Calculated properties

PBEsol run on trigonal SrMg2PAs in P3m1, #156 finished: lowest optical phonon at the zone centre (negative if imaginary) = 115.1 cm⁻¹, mean electronic relative permittivity = 8.464, long-wavelength refractive index (mean over directions) = 2.909
PBEsol run on tetragonal Zr4AgZn3 in P4/mmm, #123 finished: lowest optical phonon at the zone centre (negative if imaginary) = 65.52 cm⁻¹
r²SCAN run on InAl4BAs6 in P3m1 finished: lowest optical phonon at the zone centre (negative if imaginary) = 38.10 cm⁻¹
GAM run on In6N5As in P31m finished: lowest optical phonon at the zone centre (negative if imaginary) = 74.97 cm⁻¹
r²SCAN run on hexagonal BaBr2, +3% uniaxial deformation along [1-100], cell otherwise fixed finished: lowest optical phonon at the zone centre (negative if imaginary) = 33.87 cm⁻¹, mean electronic relative permittivity = 3.393, long-wavelength refractive index (mean over directions) = 1.842 [measured: unstrained BaBr2 (Pnma): refractive index = 1.75 (single value)]
MACE-MPA-0 (machine-learned potential) run on monoclinic Pb5Si3 in Pm, #6 finished: lowest optical phonon at the zone centre (negative if imaginary) = 25.35 cm⁻¹
PBEsol run on orthorhombic Ba2Sb2O7 in Imma, #74, keeping the Sr2Sb2O7 lattice finished: lowest optical phonon at the zone centre (negative if imaginary) = 46.83 cm⁻¹
r²SCAN run on L1₂-ordered Pt3Ag, uniaxially strained by -1.6% along [001] finished: lowest optical phonon at the zone centre (negative if imaginary) = 115.5 cm⁻¹
PBEsol run on trigonal Ba2SnS3 in P-3m1, #164 finished: lowest optical phonon at the zone centre (negative if imaginary) = 19.03 cm⁻¹, mean electronic relative permittivity = 7.102, long-wavelength refractive index (mean over directions) = 2.665
r²SCAN+rVV10 run on rhombohedral ScSnSbTe4 in R3m, #160, uniaxially strained by -2% along [0001] finished: lowest optical phonon at the zone centre (negative if imaginary) = 34.91 cm⁻¹
PBEsol run on Ni3B in R-3c, on the lattice of Ni3C finished: lowest optical phonon at the zone centre (negative if imaginary) = 52.97 cm⁻¹
r²SCAN run on cubic ZrRuNiAl in F-43m, #216 finished: lowest optical phonon at the zone centre (negative if imaginary) = 174.0 cm⁻¹